First-principles data

Calculations on Mn3Fe (Immm) with r2SCAN yield a maximum on-site magnetic moment of 3.30 Bohr magnetons, a magnetisation μ$_{0M}$ of 0.00 T and an absolute spin polarisation at the Fermi level of 0.00 %.
With r2SCAN, we obtain for WNb$_5$CrO$_4$ (P4/mmm) an atomic volume of 13 Å^3/atom.
Calculations on GaRh$_4$CoFe$_6$ (Pmmm) with r2SCAN yield a ΔH$_f$ of -0.3 eV atom⁻¹.
Calculations on Mn$_2$SrAs$_2$ (I4/mmm) with r2SCANh yield a theoretical band-gap energy of 1.2 eV.
Calculations on VO$_2$(M1) with r2SCAN+rVV10 yield a maximum on-site magnetic moment of 0.86 Bohr magnetons, a magnetisation μ$_{0M}$ of 0.40 T, an absolute spin polarisation at the Fermi level of 100 % and a min(E$_{non}$-FM) − E$_{FM}$ of 60.7 meV per magnetic atom.
With r2SCAN+rVV10, we obtain for Nb$_2$RhO$_7$ (P1) a ΔH$_f$ of -2.3 eV atom⁻¹.
Calculations on AgTlF$_4$ (P2$_1$/c) with r2SCAN yield a magnetic moment per atom of 0.0 Bohr magnetons per atom.
Calculations on IrLi$_2$TeSe$_5$ (P2$_1$/c) with HSE06 yield a magnetic moment per atom of 0.1 Bohr magnetons per atom.
Calculations on the LiF(100) surface (Fm$\bar{3}$m) with r2SCAN yield a VBM depth below vacuum of 8.1 eV. Experimentally, LiF (Fm-3m) has an ionisation energy of 12 eV (photoemission threshold, Eg + Ea).
With r2SCAN+U+rVV10, we obtain for NiTeO$_3$ (Pnma) a density ρ of 6.74 g/cm3.
Calculations on AuInMoS4 (P1) with r2SCAN+rVV10 yield a density ρ of 5.98 g/cm3, an energy relative to competing phases of 65 meV per atom and an E$_{coh}$ per atom of 4.19 eV atom⁻¹.
With r2SCAN+rVV10, we obtain for AlVSeS3 (P3m1) (remark: the magnetic order is undecided) a maximum on-site magnetic moment of 1.01 Bohr magnetons, a magnetisation μ$_{0M}$ of 0.09 T, an absolute spin polarisation at the Fermi level of 37 % and a min(E$_{non}$-FM) − E$_{FM}$ of 0.0 meV per magnetic atom.